First-principles data

wurtzite Al0.67Sc0.33N with La on 8.33% of the cation sites, (0001) film at -2% biaxial strain, one quasi-random Al28Sc16La4N48 cell
functional: PBEsol
remark: not checked against measurements
static dielectric constant perpendicular to c at fixed strain: 11.93
static relative permittivity ε_r along c at constant strain: 15.16

the gas-phase reaction GaH2(NiPr2) → GaH2 + NiPr2
functional: CCSD(T)//PBE0-D3(BJ)
remark: not checked against measurements
reaction enthalpy for bond cleavage at 298 K: 343.6 kJ mol⁻¹

NH3-mediated Si–O bond hydrolysis in SiF3–OSiH3 (SiO2 cluster model) in water, with 3 extra explicit water molecules and 1 M etchant, via an associative route
functional: DLPNO-CCSD(T)/CBS//B3LYP-D4 plus ωB97M-V/SMD solvation
remark: this method missed its lab check; the change with temperature is unreliable
base-10 logarithm of the per-bond Eyring rate in s⁻¹ at 80 °C and an etchant concentration of 1 mol L⁻¹: 1.5

TiSi in Pnma, free-standing (001) slab, 0.5 nm thick,, 8 atomic layers thick, each surface Si/Ti-terminated and cut 1.13 Å above the underlying Si/Ti layer, T = 300 K, current in the [100] direction
functional: RPBE on rescaled r2SCAN geometries
remark: not checked against measurements
ballistic Landauer conductance per width: 2.57 G₀/nm
ballistic conductance per unit cross-sectional area: 0.394 ×10¹⁵ S/m²
area-normalized ballistic conductance relative to bulk: 1.62
bulk-normalized conductivity (CRTA, same τ as bulk): 1.36

single Ga atom on freestanding pristine monolayer SnS2 in the 1T phase, at its energetically most favourable site
functional: r2SCAN+rVV10
perpendicular distance from the mid-plane of the sheet: 0.74 angstrom
Bader charge of Ga: 1.32 e
minimum Ga–S distance: 2.27 angstrom

amorphous indium gallium zinc oxide with an atomic ratio of In:Ga:Zn = 1:3:6, O atom (neighbours Ga at 1.84 Å (which has 4 O), Ga at 1.87 Å (4 O), Zn at 2.01 Å (5 O)), defect-free quenched configuration #1
functional: HSE06 ΔSCF on r2SCAN geometries
remark: not checked against measurements; a learned potential made the glass
O 1s core-level shift (CLS) from the mean O binding energy in the pristine film: 0.30 eV

diamond cubic Si, antimony–nitrogen complex (Sb_Si–N_i), q = +1, S = 1/2, approximate Cs symmetry
functional: r2SCAN on HSE06 geometries
remark: sensitive to the k-mesh
net unpaired spin on all nitrogen atoms combined: 0.02 electrons
net unpaired spin on all antimony atoms combined: 0.04 electrons
net unpaired spin on all silicon atoms combined: 0.94 electrons

amorphous In-Ga-Zn oxide (In:Ga:Zn = 1:2:1), In atom (bonded to 6 O at 2.03 to 2.49 Å), defect-free, quenched sample 3
functional: r²SCAN
remark: such values missed their lab check, which had only other elements; a learned potential made the glass
¹¹⁵In quadrupolar coupling constant C_Q: -406 MHz
asymmetry parameter η of the electric field gradient tensor: 0.61

the gas-phase dissociative ionization e⁻ + ZrCl3(dmp) → ZrCl3⁺ + dmp + 2 e⁻, dmp: 3-dimethylaminopropyl
functional: ωB97M-V//ωB97X-D3(BJ)
remark: not checked against measurements
thermodynamic threshold (T = 0 K): 11.66 eV

bare Ru(0001), reaction Ru(PhEt)(Et-chd) → Ru(PhEt)* + Et-chd* (Ru(PhEt)(Et-chd) = (1-ethyl-1,4-cyclohexadiene)(ethylbenzene)ruthenium) at a full inhibitor layer of bis(dimethylamino)dimethylsilane (bound by SiMe2(NMe2)2 → SiC6H17N2* + ½ H2; 1.9 per nm²), less one molecule per cell,, 1.57 nm² cell, gas at 10 Pa
functional: transition-state theory on optB88-vdW//r2SCAN+rVV10
remark: not checked against measurements; a by-product's leaving isn't counted; its electronic state is in doubt; the product can fall back, so it assumes a further step that takes 1 s; with estimated vibrations
log10 of the site-normalised net rate (s⁻¹) at 150 °C, parallel reactions not considered: 2.5
log10 of the site-normalised net rate (s⁻¹) at 250 °C, parallel reactions not considered: 1.5
log10 of the site-normalised net rate (s⁻¹) at 350 °C, parallel reactions not considered: -0.9

wurtzite AlN in P63mc, substitutional molybdenum impurity at the aluminum site (Mo_Al), lowest-energy structure taken separately for each charge
functional: DD-r2SCAN
remark: not checked against measurements
Ω_rel for q = +1 with E_F at the valence-band maximum: 5.3 Å3
charge-state +1 relaxation volume, Fermi level pinned to the conduction band edge: 12.3 Å3
biaxial strain coefficient of the formation energy ((001) plane, tensile strain positive) in charge state +1, Fermi energy at the valence-band maximum: -78 meV/%
strain sensitivity of the charged-state formation energy at the VBM, q = +1, uniaxial tensile stress along [100], signed per unit tensile strain: -28 meV/%

substrate-free Hf0.5Zr0.5O2 film 3 cation layers thick, cut parallel to the (111) plane of the monoclinic P21/c crystal, Hf/Zr/Hf/Zr plane sequence, bare faces
functional: HSE06 on r2SCAN+rVV10 geometries
remark: not checked against measurements
surface energy per unit area (mean of both faces): 1.3 J m-2
ΔE vs. bulk monoclinic (P21/c): 650.3 meV per cation
abs. face-to-face vacuum-level offset: 0.00 eV